Simulation summary

DFT (r2SCAN) run on intermetallic Al3Zr (I4/mmm), Zr on the Al site (Zr_Al), D0_23 structure, Wyckoff multiplicity 4, site symmetry -4m2 finished: relaxation volume in a 128-site supercell = 11.1 Å^3, QTAIM charge of the Zr antisite atom = 0.84 e
DFT (r2SCAN) run on diamond-cubic Ge, B interstitial (B_i), lowest-energy state along the hop path (remark: a rival form or path lies close; this method missed its lab check) finished: relaxation volume at charge +1, Fermi level at the top of the valence band = 18.8 Å^3, relaxation volume in charge state +1 with the Fermi level at the conduction band minimum = 26.2 Å^3
DFT (r2SCAN) run on hcp Ru (P63/mmc), Re on Ru's site next to a vacancy of Ru, in the lowest form on its migration path (remark: a rival form or path lies close; the same calculation in PBEsol missed its lab check) finished: relaxation volume ΔV_rel = -3.0 Å^3
r2SCAN (VASP) run on Al (Fm-3m), substitutional Ir on the Al site at the (111) intrinsic stacking fault (remark: a relaxation didn't converge) finished: V_rel (far from the fault) = -7.3 Å^3
DFT (r2SCAN) run on CuAl2 (I4/mcm), Cu vacancy finished: relaxation volume in a 96-site supercell = -5.7 Å^3
DD-r2SCAN run on C (Fd-3m), Cd on C's site, in its lowest form at each charge finished: relaxation volume at charge -1, Fermi level at the top of the valence band = 15.5 Å^3, relaxation volume in charge state -1 with the Fermi level at the conduction band minimum = 14.7 Å^3, strain derivative of the defect formation energy, dE_f/dε, for biaxial tension in the (001) plane, q = -1, EF at the VBM = -813 meV/%, rate of change of the formation energy with uniaxial-stress tensile strain along [110], q = -1, Fermi energy at the valence band edge, lowest value over orientations = -446 meV/%, max ∂E_form/∂ε for [110] uniaxial stress, tension positive, maximum taken over orientations, charge state q = -1, εF = VBM = -359 meV/%
DFT (PBEsol) run on periclase (MgO), vacancy-Sn pair (V_Mg–Sn_Mg), lowest-energy state along the hop path (remark: not checked against measurements) finished: relaxation volume ΔV_rel of the 0 charge state = 6.3 Å^3
DFT (PBEsol) run on alpha-Ti (P63/mmc), Ge at a substitutional site (Ge_Ti) (remark: this method missed its lab check) finished: relaxation volume ΔV_rel = -4.5 Å^3, rate of change of formation energy with (001) in-plane biaxial tensile strain = 46 meV/%, slope of defect formation energy vs. axial tensile strain, uniaxial stress in the [100] direction = 13 meV/%
DD-r2SCAN run on Si-I, As-Al pair (As_Si–Al_Si), most stable configuration of each charge state finished: relaxation volume ΔV_rel of the 0 charge state = 6.8 Å^3, strain derivative of the formation energy in charge state 0 under tensile biaxial strain in the (001) plane = -54 meV/%, minimum ∂E_form/∂ε over orientations, uniaxial tension along [110] with lateral relaxation, charge state 0 = -27 meV/%, dE_f/dε for uniaxial stress ∥ [110] (ε > 0 in tension, q = 0, max. over orientations) = -23 meV/%
DFT (r2SCAN) run on 4H-SiC (P63mc), As on Si's site next to F on C's site, in its lowest form at each charge (remark: not checked against measurements) finished: relaxation volume at charge +1, Fermi level at the top of the valence band = 9.1 Å^3, relaxation volume in charge state +1 with the Fermi level at the conduction band minimum = 9.5 Å^3, strain derivative of the defect formation energy, dE_f/dε, for biaxial tension in the (001) plane, q = +1, EF at the VBM = -291 meV/%, rate of change of the formation energy with uniaxial-stress tensile strain along [100], q = +1, Fermi energy at the valence band edge, lowest value over orientations = -140 meV/%, max ∂E_form/∂ε for [100] uniaxial stress, tension positive, maximum taken over orientations, charge state q = +1, εF = VBM = -94 meV/%
DD-r2SCAN run on rutile GeO2 (P42/mnm), vacancy of O next to a vacancy of O, in its lowest form at each charge (remark: not checked against measurements) finished: relaxation volume at charge +2, Fermi level at the top of the valence band = 3.1 Å^3, relaxation volume in charge state +2 with the Fermi level at the conduction band minimum = 19.8 Å^3, strain derivative of the defect formation energy, dE_f/dε, for biaxial tension in the (001) plane, q = +2, EF at the VBM = -225 meV/%, first derivative of the defect formation energy with respect to tensile strain, [100] uniaxial stress, q = +2, Fermi level pinned at the top of the valence band = -59 meV/%
hybrid DFT (HSE06) run on wurtzite AlN, vacancy-Hf pair (V_Al–Hf_Al), most stable configuration of each charge state (remark: not checked against measurements) finished: relaxation volume at charge -2, Fermi level at the top of the valence band = 10.3 Å^3, relaxation volume in charge state -2 with the Fermi level at the conduction band minimum = -3.7 Å^3, strain derivative of the defect formation energy, dE_f/dε, for biaxial tension in the (001) plane, q = -2, EF at the VBM = -648 meV/%, rate of change of the formation energy with uniaxial-stress tensile strain along [100], q = -2, Fermi energy at the valence band edge, lowest value over orientations = -250 meV/%, max ∂E_form/∂ε for [100] uniaxial stress, tension positive, maximum taken over orientations, charge state q = -2, εF = VBM = -220 meV/%